tetragonal lithium zinc iodide (Li2ZnI4) (I-4, tetragonal) was studied in r²SCAN+rVV10, where its formation energy from the elements equals -1.1 eV/atom.
Within HSE06+D3, rhombohedral HfSeS (R3m, rhombohedral) is found to have a formation energy from the elements of -1.6 eV/atom.
tetragonal tantalum niobium sulfide (Ta2Nb3S2) (I4/mmm, tetragonal) was studied in r²SCAN, where its formation energy from the elements equals -0.7 eV/atom.
Within PBEsol, cubic protactinium hydride (PaH2) (Fm-3m, cubic) is found to have a formation energy from the elements of -0.2 eV/atom.
Within r²SCAN, cubic intermetallic Ti2MoSn (Fm-3m, cubic) is found to have a formation energy from the elements of -0.3 eV/atom.
SBr3Cl (Pc) was studied in rev-vdW-DF2, where its formation energy from the elements equals -0.1 eV/atom.
Within r²SCAN+rVV10, tetragonal potassium copper zinc telluride (KCuZnTe2) (I-4m2, tetragonal) is found to have a formation energy from the elements of -0.6 eV/atom.
Within r²SCAN, tetragonal intermetallic LiGaAl (I41/amd, tetragonal) is found to have a formation energy from the elements of -0.2 eV/atom.